{"compound": "Bi1 F1 Mg2 Se3", "space_group": "P1, no. 1", "method": "r2SCAN+rVV10", "magnetic moment [μB/atom]": 0.00}
{"compound": "Fe4 Ga2 Hf1 Mo1", "space_group": "P4/mmm, no. 123", "method": "r2SCAN", "bulk modulus [GPa]": 148}
{"compound": "Cu3 Ru1 Si3", "space_group": "P2₁/m, no. 11", "method": "r2SCAN", "mass density [g/cm3]": 7.28, "signed distance to the hull of all other phases (positive above) [meV atom⁻¹]": 226, "cohesive energy Ec [eV atom⁻¹]": 4.63, "electronic density of states at the Fermi level N(EF) [per eV per atom]": 0.23}
{"compound": "Al3 Se6 Y1", "space_group": "P2₁/m, no. 11", "method": "r2SCAN+rVV10", "mass density [g/cm3]": 4.09, "cohesive energy Ec [eV atom⁻¹]": 4.43}
{"compound": "As3 Sc1 Se6", "space_group": "P1̄, no. 2", "method": "r2SCAN+rVV10", "mass density [g/cm3]": 5.06, "signed distance to the hull of all other phases (positive above) [meV atom⁻¹]": 14}
{"compound": "Sb1 Se3", "space_group": "P2₁, no. 4", "method": "r2SCAN+rVV10", "V/N [Å³ per atom]": 28.8}
{"compound": "L10 NiPt", "space_group": "P4/mmm, no. 123", "method": "r2SCAN", "bulk modulus [GPa]": 234}
{"compound": "Pt3CTe", "space_group": "P2/m", "method": "r2SCAN+rVV10", "V/N [Å³ per atom]": 18.1}
{"compound": "B3 Ru7", "space_group": "P6₃mc, no. 186", "method": "r2SCAN", "E_f [eV atom⁻¹]": -0.14}
{"compound": "LiMnAs", "space_group": "F-43m", "method": "HSE06", "calculated Eg^dir [eV]": 1.67}
{"compound": "As2 Co1 Ta1", "space_group": "P6₃/mmc, no. 194", "system": "(101̄1) facet, ISPIN = 1", "method": "r2SCAN", "surface energy γ [J m⁻²]": 1.65}
{"compound": "Cr2 K1 O6 Os1", "space_group": "P6₃22, no. 182", "method": "r2SCAN with spin-orbit coupling in second variation", "r2SCAN m_orb at the site with the largest local moment [μB]": -0.024}
{"compound": "Ga4As3P", "space_group": "P-43m", "method": "r2SCAN", "mass density [g/cm3]": 5.03, "signed distance to the hull of all other phases (positive above) [meV atom⁻¹]": 5, "cohesive energy Ec [eV atom⁻¹]": 3.39}
{"compound": "Hf3 Mo1 N6", "space_group": "Cmc2₁, no. 36", "method": "r2SCAN", "E_f [eV atom⁻¹]": -1.39}
{"compound": "V2FeIr", "space_group": "Pmmm", "method": "r2SCAN", "remark": "the magnetic order is undecided", "maximum local magnetic moment [μB]": 2.93, "spontaneous magnetization [T]": 0.62, "absolute spin polarisation at the Fermi level [%]": 3, "magnetic energy difference ΔE = E_other − EFM (lowest-energy other order) [meV per magnetic atom]": 0.0}
{"compound": "CaC2", "space_group": "R-3m", "system": "(10-14) surface", "method": "r2SCAN", "surface energy γ [J m⁻²]": 0.24}
{"compound": "Al1 Ca1 Nb1 O6 Sr1", "space_group": "R3, no. 146", "method": "r2SCAN", "V/N [Å³ per atom]": 11.5}
{"compound": "AuAlWO6", "space_group": "Pmma", "method": "r2SCAN", "mass density [g/cm3]": 7.12, "signed distance to the hull of all other phases (positive above) [meV atom⁻¹]": 73, "cohesive energy Ec [eV atom⁻¹]": 5.47}
{"compound": "Co2 K1 N2", "space_group": "I4/mcm, no. 140", "method": "PBEsol", "magnetic moment [μB/atom]": 0.00}
{"compound": "RuWO4N", "space_group": "C2/m", "method": "r2SCAN+rVV10", "calculated VBM–CBM gap [eV]": 0.57}
{"compound": "VMn4FeC2", "space_group": "P-1", "method": "r2SCAN", "maximum local magnetic moment [μB]": 3.10, "spontaneous magnetization [T]": 0.21, "absolute spin polarisation at the Fermi level [%]": 15}
{"compound": "Al2 Mg1 Se4", "space_group": "R3̄m, no. 166", "method": "r2SCAN+rVV10", "V/N [Å³ per atom]": 23.9}
{"compound": "Ba5TbTe3", "space_group": "P63/mmc", "method": "r2SCAN", "remark": "4f moments left out; the magnetic order is undecided", "magnetic moment [μB/atom]": 0.11}
{"compound": "Ni1 O6 Sb1 Sc2", "space_group": "P1, no. 1", "method": "r2SCAN+U+rVV10", "E_f [eV atom⁻¹]": -2.67}
{"compound": "Al2 Fe1 Si2", "space_group": "C2/m, no. 12", "method": "r2SCAN", "spin-spiral energy gain over the lowest collinear state [meV per magnetic atom]": 0.0, "fraction of the spin-twist energy cost canceled by competing exchange interactions [%]": 10, "deviation from collinearity of the nearest mutually rotated spins in the spin spiral [deg]": 0.00, "spin rotation per unit length along the spiral propagation direction [° per nm]": 0}
{"compound": "Ga5 O4 Ru1", "space_group": "P1̄, no. 2", "method": "r2SCAN", "E_f [eV atom⁻¹]": -1.45}
{"compound": "zinc tin diphosphide (ZnSnP₂)", "space_group": "Pna2₁, no. 33", "method": "r2SCAN", "magnetic moment [μB/atom]": 0.00}
{"compound": "As3 Ba3 Nb1 O1", "space_group": "Pnma, no. 62", "method": "r2SCAN", "V/N [Å³ per atom]": 32.4}
{"compound": "potassium pentafluorotellurate(IV) (KTeF₅)", "space_group": "Pbcm, no. 57", "method": "r2SCAN+rVV10", "E_f [eV atom⁻¹]": -2.61}
{"compound": "La2Zn3P4", "space_group": "P21/m", "method": "r2SCAN+rVV10", "mass density [g/cm3]": 5.19, "signed distance to the hull of all other phases (positive above) [meV atom⁻¹]": -5, "cohesive energy Ec [eV atom⁻¹]": 4.07}
{"compound": "Ba1 Ca2 O3", "space_group": "P3, no. 143", "method": "r2SCAN", "E_f [eV atom⁻¹]": -3.00}
{"compound": "Fe1 Ge3 Ni2", "space_group": "Pnma, no. 62", "method": "r2SCAN", "magnetic moment [μB/atom]": 0.00}